HISS gives Ti3ZnC [R-3m, no. 166] a calculated band gap E_g of 0.00 eV.
HSE06 gives SrPdSi [P213, no. 198] a calculated band gap E_g of 0.00 eV.
HSE06 predicts that Nb5Mn4Ru [P4/mmm, no. 123] has a calculated band gap E_g of 0.00 eV.
PBEsol+DMFT gives the (010) surface of Pd3Te2 [Ibam] (5.5 Å film) a calculated band gap E_g of 0.00 eV.
r²SCAN+D3(BJ) predicts that a sheet of ZnS2C2O6F6 [R-3, no. 148] (2 layers) has a calculated band gap E_g of 6.69 eV.
HSE06 predicts that a (110) slab of Sc5SnBi4 [I4/m, no. 87] (6.6 Å film) has a calculated band gap E_g of 0.00 eV.
HSE06 predicts that Nb6Mo5Pt [Immm, no. 71] has a calculated band gap E_g of 0.00 eV.
HISS predicts that the (110) surface of CsSnSb [C2/m] (8.4 Å film) has a calculated band gap E_g of 0.80 eV.
HSE12s predicts that Fe3Ni8 [C2/m, no. 12] has a calculated band gap E_g of 0.00 eV.
HSE06+D3 predicts that a sheet of ordered W0.5Mo0.5SeTe [C2/m, no. 12] (1 layer) has a calculated band gap E_g of 1.86 eV.
r²SCAN gives a (11-20) slab of KScO2 [P63/mmc, no. 194] (8.0 Å film) a calculated band gap E_g of 2.85 eV.
HSE06 predicts that a (100) slab of RbK2PtO4 [I-4m2, no. 119] (15.8 Å film) has a calculated band gap E_g of 0.00 eV.
GW (G0W0 from r²SCAN) predicts that a (001) film of Sr2SbBr (about 10 Å thick ({100} on the underlying cubic axes), with As for the outermost Sb) has a calculated band gap E_g of 2.44 eV.
HISS predicts that Ti4N [Pm-3m, no. 221] has a calculated band gap E_g of 0.00 eV.
HSEsol predicts that LaScPt2Zn [I-4m2, no. 119] has a calculated band gap E_g of 0.00 eV.
r²SCAN gives a (100) film of Hf2IrSi2 (about 8 Å thick (on the ordered crystal's own axes), with Ni for the outermost Ir) a calculated band gap E_g of 0.00 eV.